Computed values

Compound	Symmetry	Case	Method	Atomic volume [Å³ per atom]
Ta4Co7Ag	R-3m	-1% uniaxial strain along [1-100]	r²SCAN	13